Calculations on rock-salt VN (space group Fm-3m) with PBEsol+SOC yield a density of states within about 0.2 eV of the Fermi energy of 0.865 states/eV per atom and a mean Fermi velocity ⟨v$_F$⟩ of 4.306 10⁵ m/s.

With HSE06@PBE, we obtain for ilmenite-type TaLiO$_3$ a calculated direct band gap of 6.297 eV. Experiment gives TaLiO3 (R3c) a smallest direct gap of 4.9 eV (298 K).